First-principles data

the study of a defect (r2SCAN+rVV10, against HSE06's band edges, with one trapped carrier's self-interaction removed) predicts that Sb on Te's site in Cd4Te3Se (space group Pmm2) has a defect's formation energy in mid-gap, under the growth that favours it of 0.81 eV.

the study of a defect (r2SCAN+rVV10, against HSE06's band edges) gives Co on V's site in β-V2O5 (space group P21/m) a defect's formation energy in mid-gap, under the growth that favours it of 2.83 eV.

the study of a defect (r2SCAN+rVV10, against HSE06's band edges) gives the point defect Clᵢ in Bi₂Se₅Sr₂ (space group P3̄m1, trigonal) a defect's formation energy in mid-gap, under the growth that favours it of 2.27 eV and an interstitial's formation energy in mid-gap, from its element of 0.22 eV.

the study of a defect (r2SCAN+rVV10, against HSE06's band edges) predicts that the point defect Hᵢ in Ag₂GeHgS₂Te₂ (space group C2, monoclinic) has a defect's formation energy in mid-gap, under the growth that favours it of 1.04 eV.

the study of a defect (r2SCAN, against HSE06's band edges) gives the point defect Oᵢ in Bi₂La₄O₉ (space group P1, triclinic) a defect's formation energy in mid-gap, under the growth that favours it of -1.13 eV and an interstitial's formation energy in mid-gap, from its element of -2.25 eV.

the study of a defect (r2SCAN+rVV10, against HSE06's band edges) gives interstitial Zn in Cu2CdGeTe2Se2 (space group C2) a defect's formation energy in mid-gap, under the growth that favours it of 2.28 eV and an interstitial's formation energy in mid-gap, from its element of 1.13 eV.

the study of a defect (r2SCAN, against HSE06's band edges) predicts that interstitial Li in InAl2P3 (space group Cc) has a defect's formation energy in mid-gap, under the growth that favours it of 0.38 eV and an interstitial's formation energy in mid-gap, from its element of -0.60 eV.

the study of a defect (r2SCAN, against HSE06's band edges) predicts that Lu on Sn's site in Cd2SnSiP4 (space group I-4) has a defect's formation energy in mid-gap, under the growth that favours it of 1.63 eV and a defect's formation energy in mid-gap on its cheapest site, under the growth that favours it of 1.63 eV.

the study of a defect (r2SCAN, against HSE06's band edges, with one trapped carrier's self-interaction removed) gives the point defect Caᵢ in CaO₄Sr₃ (space group Pm3̄m, cubic) a defect's formation energy in mid-gap, under the growth that favours it of 2.21 eV and an interstitial's formation energy in mid-gap, from its element of 1.72 eV.

the study of a defect (r2SCAN, against HSE06's band edges) predicts that the point defect Pᵢ in β-B₃Si has a defect's formation energy in mid-gap, under the growth that favours it of 4.77 eV and an interstitial's formation energy in mid-gap, from its element of 2.84 eV.

the study of a defect (r2SCAN, against HSE06's band edges) predicts that the point defect Br_S in S₂TeZn₃ (space group Cc, monoclinic) has a defect's formation energy in mid-gap, under the growth that favours it of 0.28 eV.

the study of a defect (r2SCAN, against HSE06's band edges) predicts that interstitial Ag in Sc2Se2S (space group C2/m) has a defect's formation energy in mid-gap, under the growth that favours it of 0.30 eV and an interstitial's formation energy in mid-gap, from its element of 0.30 eV.

the study of a defect (r2SCAN, against HSE06's band edges, with one trapped carrier's self-interaction removed) gives interstitial Li in Ag4CdGe2S7 (space group Cc) a defect's formation energy in mid-gap, under the growth that favours it of 0.59 eV and an interstitial's formation energy in mid-gap, from its element of -1.63 eV.

the study of a defect (r2SCAN, against HSE06's band edges) predicts that V on Ga's site in InGa3N4 (space group Cm) has a defect's formation energy in mid-gap, under the growth that favours it of 0.23 eV and a defect's formation energy in mid-gap on its cheapest site, under the growth that favours it of 0.23 eV.

the study of a defect (r2SCAN, against HSE06's band edges) gives interstitial Ag in NdTm3S6 (space group P21/m) a defect's formation energy in mid-gap, under the growth that favours it of 0.90 eV and a mid-gap cost of interstitial Ag from its element of 0.90 eV.

the study of a defect (r2SCAN, against HSE06's band edges) predicts that the point defect Pdᵢ in NbO₄Sn (space group Cm, monoclinic) has a defect's formation energy in mid-gap, under the growth that favours it of 2.10 eV and an interstitial's formation energy in mid-gap, from its element of 1.57 eV.

the study of a defect (r2SCAN+rVV10, against HSE06's band edges) gives the point defect Feᵢ in As₄CdGe₂Mg (space group I4̄, tetragonal) a defect's formation energy in mid-gap, under the growth that favours it of 2.26 eV and an interstitial's formation energy in mid-gap, from its element of 1.88 eV.

the study of a defect (r2SCAN, against HSE06's band edges) predicts that the point defect Hᵢ in cubic O₃Sc₂ (space group Ia3̄, cubic) has a defect's formation energy in mid-gap, under the growth that favours it of 1.00 eV.

the study of a defect (r2SCAN+rVV10, against HSE06's band edges) predicts that Ag on Cd's site in Cd2Sn2SbAs3 (space group C2) has a defect's formation energy in mid-gap, under the growth that favours it of 0.96 eV.

the study of a defect (r2SCAN, against HSE06's band edges) predicts that the point defect Ti_V in Bi₂₄O₄₁V₂ (space group P222, orthorhombic) has a defect's formation energy in mid-gap, under the growth that favours it of 0.43 eV.

the study of a defect (r2SCAN, against HSE06's band edges) gives the point defect Mn_Al in Ag₂Al₂SSe₃ (space group C2, monoclinic) a defect's formation energy in mid-gap, under the growth that favours it of 0.13 eV and a defect's formation energy in mid-gap on its cheapest site, under the growth that favours it of 0.13 eV.

the study of a defect (r2SCAN+rVV10, against HSE06's band edges) predicts that the point defect Bi_Pb in PbS (space group Pnma, orthorhombic) has a defect's formation energy in mid-gap, under the growth that favours it of -0.05 eV.

the study of a defect (r2SCAN, against HSE06's band edges, with one trapped carrier's self-interaction removed) predicts that the point defect Mg_Ga in GaGeO₃ (space group P3̄1m, trigonal) has a defect's formation energy in mid-gap, under the growth that favours it of 1.24 eV.

the study of a defect (r2SCAN, against HSE06's band edges) gives the point defect Liᵢ in wurtzite CdSe a defect's formation energy in mid-gap, under the growth that favours it of -0.15 eV and an interstitial's formation energy in mid-gap, from its element of -1.53 eV.